Simulation summary

Crystal  Space group  lab value  Functional  Remark  Formation enthalpy [eV atom⁻¹]
orthorhombic AuLaPbSeTe2  Cmcm  -  WC  doubtful: it includes the strain energy of another functional's geometry  -0.82
H2As2ZrO6  P-3m1  -  r²SCAN+D3(BJ)  -  -1.68
Cu2GaAlO4  I-4  -  SevenNet-0 (machine-learned potential)  -  -1.55
monoclinic ordered Mg1.5Zn0.5OS  C2  -  SevenNet-l3i5+D3(BJ) (machine-learned potential)  -  -1.78
tetragonal Al5Cu2Ru3  P4/mmm  -  HSE06  -  -0.66
orthorhombic PtW  Amm2  -  r²SCAN+rVV10  doubtful: it includes the strain energy of another functional's geometry  -0.18
cubic Lu4O  Pm-3m  -  LDA  -  -1.22
orthorhombic SnMgPbTe3  Imm2  -  HSE06  -  -0.54
orthorhombic CaZrO3  Pnma  formation enthalpy -1765.2 kJ/mol (298 K)  LDA  doubtful: it includes the strain energy of another functional's geometry  -3.72
trigonal Mo3TiC2P2  P3m1  -  optPBE-vdW  -  -0.47
orthorhombic ordered ZnS0.6Te0.4  Imm2  -  PET-OMat-S (machine-learned potential)  -  -0.64
tetragonal Cu2NbZrSi4  P4mm  -  PET-OMAD-S (machine-learned potential)  -  -0.56
L12 Ni3Si  -  formation enthalpy -149 kJ/mol, or -0.386 eV/atom (298 K)  MACE-MPA-0 (machine-learned potential)  -  -0.44
tetragonal Al5Rh3Ru2  P4/mmm  -  PBEsol  -  -0.94
trigonal Fe2CaAs2  P-3m1  -  PET-OMat-S (machine-learned potential)  not the ground state  -0.42
monoclinic VRbOBr4  C2  -  HSE06  -  -1.50
monoclinic GaBr2I  C2/m  -  rVV10  -  -0.65
Pb3GeSi6  R3m  -  HSE06  -  0.35
orthorhombic AlIrMo  Imma  -  rVV10  doubtful: it includes the strain energy of another functional's geometry  -0.33
monoclinic Tl3TeCl  C2/m  -  OFR2  doubtful: it includes the strain energy of another functional's geometry  -0.55
monoclinic InSb3STe5  Pm  -  r²SCAN+D3(BJ)  -  -0.23
TaTi2MoCo2  Fmm2  -  r²SCAN  -  -0.16
hexagonal ZnCuNb  P-6m2  -  vdW-DF3-opt1  -  0.00
rhombohedral Ge7S3Se4  R3m  -  HSE06  -  -0.16
tetragonal Mo2WVSi8  P4/mmm  -  MS0  -  -0.24
orthorhombic GaLaCaSi  Amm2  -  r²SCAN  -  -0.70
monoclinic Hg4Mg2Te5Se  Cm  -  PBEsol  -  -0.39
tetragonal ZnHg2PbTe4  P-4m2  -  PET-OMat-S (machine-learned potential)  -  -0.23
tetragonal MoTiSb  I4mm  -  r²SCAN+SOC  -  -0.18
tetragonal GaSbSe4  P-42c  -  LDA  doubtful: it relaxed to a cell whose proportions differ from the given one's by over 8%  -0.17
cubic RuNbAs  F-43m  -  PET-MAD-S 1.6 (machine-learned potential)  -  -0.60
ZrNbGaC  P-6m2  -  PET-MAD-S 1.6 (machine-learned potential)  -  -0.74